Computed values

CdPd5Au3In3Sn3 in Cm, close pair by DFT-r2SCAN → minimum Cd–Cd separation 2.964 Å